DFT results

When Bi3Mn2O7 [Cm] is calculated with DFT-HSE06, the computed lowest direct bandgap is 1.73 eV and the computed energy gap including spin-orbit interaction is 1.49 eV.
We ran DFT-r2SCAN on LaRh3Ga2 [P6/mmm] and found that its CIELAB lightness L* is 83, its CIELAB red-green coordinate a* is -8, its CIELAB yellow-blue coordinate b* is 15 and its C* value in CIELAB color space is 17.
We ran DFT-r2SCAN on Sc3Fe4Ge4 [Immm] and found that its average volume per atom is 15.9 Å³/atom.
When Y<sub>4</sub>Ga<sub>2</sub>O<sub>9</sub> [P2<sub>1</sub>/c, monoclinic] is calculated with DFT-r2SCAN, the O 2p orbital occupancy per atom is 5.0 and the occupied O 2p band center relative to the valence band maximum is -1.62 eV.
When SrAu<sub>2</sub>(SO<sub>4</sub>)<sub>4</sub> [C2/m, monoclinic] is calculated with DFT-HSE06, the computed E<sub>g</sub> is 3.60 eV.
When ordered SrZn<sub>2</sub>Sn<sub>0.5</sub>Si<sub>1.5</sub> [P-4m2, tetragonal] is calculated with DFT-r2SCAN, the interband ε<sub>2</sub> at 0.5 eV is 32, the interband ε<sub>2</sub> at 0.75 eV is 29, the interband ε<sub>2</sub> at 1 eV is 14, the interband ε<sub>2</sub> at 1.25 eV is 9.1, the interband ε<sub>2</sub> at 1.5 eV is 8.4 and the interband ε<sub>2</sub> at 2 eV is 19.
When Al2AmSe4 [Cccm] is calculated with r2SCAN+rVV10, the electron effective mass along the b axis is 0.45 m_e, the m<sub>e</sub>* along a is 0.45 m_e and the m<sub>e</sub>*[001] is 1.5 m_e.
We ran r2SCAN+rVV10 on ordered RbHg<sub>0.5</sub>Cd<sub>0.5</sub>Sb [P-6m2, hexagonal] and found that its bulk modulus B is 25 GPa.